First-principles data

Ca₄Zr₄O₁₁ in Amm2 | WC (remark: doubtful: the gap is so narrow that the bands may be crossed or inverted) | calculated VBM–CBM gap: 0.13 eV
Ca8Te3SeH8 in C2/m | HSE06 hybrid DFT | calculated direct band gap: 2.056 eV
LaAlTiO5 in C2/c, +1.5% biaxial strain in the (001) plane | HSE06 hybrid DFT | maximum distance from La to its first-shell neighbors: 2.624 Å | relative change in the (001) interplanar spacing: -0.909 %
WMo2S3Se3 in Cm | HISS+SOC | calculated direct band gap: 1.833 eV
CrPt₇ in I4/mmm, +1.5% axial strain in the [001] direction | SevenNet-l3i5 (machine-learned potential) | volume: 15.5 Å³/atom
Mg4SnSe5 in R-3m | HSE06 hybrid DFT | calculated VBM–CBM gap: 1.40 eV
Al₄N₂AsSb in Pmm2, +2% biaxial strain parallel to (100) | r2SCAN-L | electronic density of states near the Fermi level (within about 0.2 eV): 0.198 states/eV per atom
RbCrI₃ in C2/m, AFM stacking of FM (001) layers | TPSSh | maximum site-projected spin moment: 3.698 Bohr magnetons
CrRu3Al2 in Cmmm | PBEsol+DMFT | maximum dynamically screened moment of a d shell in the paramagnetic state: 0.772 Bohr magnetons | instantaneous d-shell moment (maximum over sites): 2.101 Bohr magnetons | quasiparticle mass enhancement 1/Z: 1.421
TaGe in Immm | GGA-PBEsol | volume: 17.1 Å³/atom
C₆N₆S₃ in P2₁/m | rVV10 | electron effective mass: 2.55 m_e
LaNiNb₂O₇Br in P4/mmm | PET-OMat-S (machine-learned potential) | compression modulus: 137 GPa
Ca₃MoO₆ in C2/m | HSE06 hybrid DFT | unit cell dimension a: 9.706 Å | lattice constant b: 5.712 Å | cell parameter along the c axis: 5.653 Å | theoretical density: 3.969 g/cm³ | average nearest-neighbor distance ⟨dNN⟩: 2.029 Å | lattice parameter β (conventional cell): 123.5 deg
ZrRuMnAl in F4̄3m, -1.6% axial strain in the [001] direction | GGA-PBEsol | net magnetization: 0.49 μB/atom
C₁₂H₃₆Cl₁₂O₆S₆Tc₃ in P1̄, under 3 GPa | DFT-LDA (remark: doubtful) | electron effective mass: 4.06 m_e
NbSi3C2Ge2 in P-4m2 | SevenNet-l3i5 (machine-learned potential) (remark: without LO-TO splitting) | highest optical phonon frequency at Γ: 850 cm-1
ZrPd₂Ge₃ in I4/mmm | BEEF-vdW | electronic density of states near the Fermi level (within about 0.4 eV): 0.387 states/eV per atom
Cd₂LaPt in Cmcm | HSE06 hybrid DFT | electronic density of states near the Fermi level (within about 0.2 eV): 0.333 states/eV per atom
ZrRhPdAg in Pmmm, using the ZrRhPdCu cell parameters | HSE06 hybrid DFT | electronic density of states near the Fermi level (within about 0.2 eV): 0.146 states/eV per atom
cadmium hexafluorozirconate in P3̄1c, -0.5% biaxial strain parallel to (0001) | HSE06 hybrid DFT | volume: 17.1 Å³/atom
Hf₂MnRh in P4/mmm | r2SCAN meta-GGA | formation energy from the elements: -0.58 eV/atom
SrEu₄Ag₅ in P4/mmm | PET-OMat-S (machine-learned potential) | elastic stiffness c44: 17.65 GPa | ν_VRH: 0.318 | polycrystalline P-wave velocity: 2.722 km/s | shear sound speed (polycrystalline): 1.405 km/s | Debye temperature from elastic constants: 153.0 K
Pt₅Cu in P6̄2m, +5.4% shear, axes [0001] and [11̄00] | MGGAC | electronic density of states near the Fermi level (within about 0.2 eV): 1.549 states/eV per atom
Ti₃Ta₂AlC₂ in P3m1 | GGA-PBEsol (remark: without LO-TO splitting) | highest optical phonon frequency at Γ: 679 cm-1
ZnSc₂SnO₆ in R3 | DFT-LDA | calculated VBM–CBM gap: 3.08 eV
SeOH2 in Pca21 | HSE06+D3 | calculated direct band gap: 3.490 eV | direction-averaged hole mass mh (harmonic mean): 1.922 m_e
Cd3In2Al in Cmmm, -1.2% biaxial strain in the (001) plane | r2SCAN meta-GGA | maximum distance from In to its first-shell neighbors: 3.672 Å | relative change in the (001) interplanar spacing: 1.133 %
IrMoO5 in Amm2 | revTPSS | calculated VBM–CBM gap: 0.00 eV
ScAsS₂ in C2/c | AM05 | electronic density of states near the Fermi level (within about 0.2 eV): 0.213 states/eV per atom
MnCu₂Pt₂Pd₄ in Imm2 | GGA-PBEsol | volume: 13.9 Å³/atom
Al₃BP₄ in R3m | GFN1-xTB (tight binding) | volume: 19.2 Å³/atom
GaB₃P₂Sb₂ in Amm2 | GGA-PBEsol | volume: 16.5 Å³/atom